AlB2-type yttrium diboride, (0001) in-plane biaxial strain of +2.4% by PET-OMat-S (machine-learned potential) → min. optical phonon freq. at Γ (imag. as negative) 343.5 cm-1